Computed values

| Formula | Symmetry | Method | Result |
|---|---|---|---|
| VRu3Si | Cmcm | r²SCAN | average interband dielectric loss factor ε″ over the 800–2500 nm band 38 |
| YSc2Ag | Pnma | r²SCAN | ρλ along the worst axis 75.1 ×10⁻¹⁶ Ω m² |